Simulation summary

According to B2GP-PLYP-D3(BJ)//ωB97X-D3(BJ), the gas-phase dissociative electron attachment e⁻ + Fe(CO)2(NO)2 → Fe(CO)2(NO)⁻ + NO (remark: not checked against measurements; a ground state's spin is unsure) has a thermochemical threshold energy at 0 K of -0.49 eV.
According to r2SCAN, interstitial fluorine in amorphous indium gallium zinc oxide (In:Ga:Zn = 1:2:1) (charge -1, as a fluoride ion, with F bonded to Ga at 1.81 Å) (remark: a learned potential made the glass) has a highest harmonic wavenumber of the defect's atoms, with the host held of 508 cm-1 and a Bader charge of that F of -0.77 e.